(11̄02)-oriented α-Al₂O₃ with a hydroxylated surface (4.1 terminal and 4.1 bridging OH sites/nm²), band of the bend of OH bonded to three Al (mixed with the Al-O stretch of O bonded to three Al and Hf; the 4th highest in wavenumber of 4 such; one mode per cell) at the reacting site after the step O-H* + HfCl4 → O-HfCl3* + HCl, computational cell 1.2 nm² in area | r2SCAN+rVV10 (remark: the product may have lower forms; less sure, as it couples to atoms that were held) | share of the named motion in the band: 26 %